BiSe2 (space group #12), element: Bi
functional: r²SCAN, with a core hole
mean Bi 4f7/2 binding energy with a core hole: 157.65 eV
range of the Bi 4f7/2 binding energies over the sites: 0.00 eV

Na2SnBi (space group #123), element: Bi
functional: r²SCAN, with a core hole
mean Bi 4f7/2 binding energy with a core hole: 156.27 eV
range of the Bi 4f7/2 binding energies over the sites: 0.00 eV